DFT results

| Formula | Symmetry | System | Method | Remark | E_form [eV] |
|---|---|---|---|---|---|
| trigonal Hf₂Nb₄CN₅ | P3m1 | neutral N(C) center, 48-atom cell, from the pure elements | r2SCAN | - | -1.6 |
| orthorhombic TiGeO₄ | Pmc2₁ | neutral V(O) center (next to 2 Ge and 1 Ti), 24-atom cell, from the pure elements | r2SCAN+rVV10 | doubtful: it includes the strain energy of another functional's geometry | 3.9 |
| rhombohedral TaMoS₃Se | R3m | neutral V(Se) center, 24-atom cell, from the pure elements | HSE06+D3(BJ) | doubtful: it includes the strain energy of another functional's geometry | 3.8 |
| tetragonal Ca₂Pt₄GaSn₃ | P4̄m2 | neutral V(Ca) center, 30-atom cell, from the pure elements | HSE06 | doubtful: it includes the strain energy of another functional's geometry | 3.3 |